Simulation summary

Formula; Symmetry; Case; Method; Remark; Result
TiTa3Nb2N6; Pm; neutral Nb vacancy (site 1 of 2), 24-atom cell; DFT-PBEsol; -; "mean radial displacement of the defect's first coordination shell (positive outward) 0.066 Å; greatest distance moved by any host atom 0.070 Å"
NbO; No. 221; neutral oxygen vacancy, 24-atom cell, O-rich growth conditions; DFT-PBE; doubtful: it includes the strain energy of another functional's geometry; energy of formation 5.6 eV